Task: estimate the PBE0-D3(BJ) result for the gas-phase reaction Ti(NMe2)4(thf) → Ti(NMe2)4 + THF (thf: tetrahydrofuran) (remark: a ligand is only loosely held).
Answer: d(Ti-O) to the leaving ligand in the reactant 4.665 Å, overall Wiberg-Mayer bond order between the leaving ligand and the rest of the complex 0.00, Q_Bader(L), L = leaving ligand, reactant geometry -0.01 e and electronic dissociation energy to unrelaxed fragments 29 kJ mol⁻¹

Task: estimate the PBE0-D3(BJ) result for the gas-phase reaction Ti(OiPr)4 → Ti(OiPr)3 + OiPr.
Answer: d(Ti-O) to the leaving ligand in the reactant 1.800 Å, overall Wiberg-Mayer bond order between the leaving ligand and the rest of the complex 0.95, relaxed bond stiffness (inverse compliance) of the bond being cleaved 338 N/m, Q_Bader(L), L = leaving ligand, reactant geometry -0.58 e and electronic dissociation energy to unrelaxed fragments 438 kJ mol⁻¹

Task: estimate the PBE0-D3(BJ) result for the gas-phase reaction Ti(CF3)(OMe)3 → Ti(CF3)(OMe)2 + OMe.
Answer: d(Ti-O) to the leaving ligand in the reactant 1.765 Å, overall Wiberg-Mayer bond order between the leaving ligand and the rest of the complex 1.05, relaxed bond stiffness (inverse compliance) of the bond being cleaved 404 N/m, Q_Bader(L), L = leaving ligand, reactant geometry -0.55 e and electronic dissociation energy to unrelaxed fragments 459 kJ mol⁻¹

Q: What does PBE0-D3(BJ) give for the gas-phase reaction Ti(NMe2)3(dmae) → Ti(NMe2)3 + dmae (dmae: 2-dimethylaminoethoxo)?
A: The d(Ti-O) to the leaving ligand in the reactant is 1.853 Å, the d(Ti-N) to the leaving ligand in the reactant is 2.635 Å, the overall Wiberg-Mayer bond order between the leaving ligand and the rest of the complex is 0.98, the Q_Bader(L), L = leaving ligand, reactant geometry is -0.60 e and the electronic dissociation energy to unrelaxed fragments is 520 kJ mol⁻¹.